We ran r²SCAN on Sr₂CoB₁₀ (Pbam, orthorhombic) and found that its highest spin moment in any atom-centred sphere is 0.95 μ_B and its energy of the lowest competing magnetic order relative to the lowest altermagnetic order is -39 meV per magnetic atom.

We ran r²SCAN on CaIrP (Pmc2₁, orthorhombic) and found that its mean atomic volume is 19.4 Å^3/atom.

When Zr₆RuSn₂ (P6̄2m, hexagonal) is calculated with r²SCAN, the nearest-neighbour bond length d(Zr–Ru) is 2.66 angstrom and the nearest-neighbour bond length d(Zr–Sn) is 3.03 angstrom.

We ran r²SCAN on NpAsP (P4/nmm) and found that its P 3p PDOS per atom integrated over occupied states is 3.4 and its P 3p-band center vs. EF (occupied states) is -2.13 eV.